Simulation summary

* low-density amorphous InGaZnO₄ (4.75 g/cm³), O atom (bonded to 1 In, 1 Ga and 2 Zn; 2.67 Å from the defect) at an O vacancy (charge +2; the missing O was bonded to 2 In, 1 Ga and 1 Zn; nearest metals Ga at 2.1 Å, In at 2.2 Å, In at 2.7 Å, Zn at 2.9 Å and Ga at 3.1 Å): r²SCAN (remark: such values missed their lab check; a learned potential made the glass; includes a lasting rearrangement of the glass) ¹⁷O C_Q 1.95 MHz, electric-field-gradient (EFG) asymmetry η 0.47